Computed values

| Compound | Symmetry | Case | Method | Result |
|---|---|---|---|---|
| Sc$_3$PtC$_4$ | No. 71 | - | r2SCAN | heat of formation -0.58 eV atom⁻¹ |
| Cs$_8$AuTl$_6$In$_5$ | No. 148 | - | r²SCAN+rVV10 | crystallographic density D$_x$ 5.90 g/cc; E$_{hull}$ (compound itself excluded from the hull) 19 meV/atom; E$_{coh}$ 2.14 eV atom⁻¹ |
| PbSn$_3$Te$_4$ | No. 221 | - | r²SCAN+rVV10 | crystallographic density D$_x$ 6.88 g/cc; E$_{hull}$ (compound itself excluded from the hull) 5 meV/atom; E$_{coh}$ 3.27 eV atom⁻¹ |
| LaAg3Sc2O6 | P63/mcm | (11-20) surface | r2SCAN | γ$_{surf}$ 0.69 J/m^2 |
| CuFe$_2$GeC$_2$O$_4$F$_{12}$ | No. 12 | - | r²SCAN+rVV10 | stabilization energy of the most stable spin configuration found, collinear or not, relative to the trial's own configuration 9.3 meV per magnetic atom; noncollinear stabilization energy with the crystal structure held fixed 9.7 meV per magnetic atom; energy gain of noncollinear order over the lowest collinear state 9.3 meV per magnetic atom; energy gain of noncoplanar order over the lowest coplanar or collinear state 0.0 meV per magnetic atom; stabilisation of the most favourable collinear or non-collinear magnetic structure with respect to FM 83 meV per magnetic atom |
| ZnInTe | No. 139 | - | r²SCAN+rVV10 | V/N 28.9 Å³/atom |
| AlMoO$_3$(PO$_4$) | No. 14 | - | r²SCAN+rVV10 | crystallographic density D$_x$ 3.25 g/cc; E$_{coh}$ 5.84 eV atom⁻¹ |
| Sn$_5$Te$_4$ | No. 8 | - | r²SCAN+rVV10 | heat of formation -0.24 eV atom⁻¹ |